Computed values

crystal  symmetry  functional  result  observed
Ti4Cu2O  Fd-3m  DFT (r2SCAN)  lattice parameter along the a axis 11.39 Å  a = 11.49 Å (Fe3W3C type, X-ray diffraction)
FePd2Cu  P4/mmm  DFT-PBEsol  lattice parameter along the a axis 2.720 Å; unit cell dimension c 7.092 Å  -